Computed values

Formula; Symmetry; Case; Method; Isotropic ¹³C hyperfine coupling a [MHz]; Axial ¹³C hyperfine coupling b (A∥ = a + 2b) [MHz]; Net spin on the atom (in its Voronoi cell) [electrons]; Net s spin on the atom (in its PAW sphere) [electrons]; Net p spin on the atom (in its PAW sphere) [electrons]
carbon; Fd3̄m; substitutional Nb atom (Nb_C), charge 0, spin 1/2, about D2d symmetry, nucleus: C with 4 C at 1.49 to 1.56 Å, 2.6 Å from the atom with the most spin, mean of 8 alike; HSE06; 35.7; 1.86; 0.017; 0.005; 0.008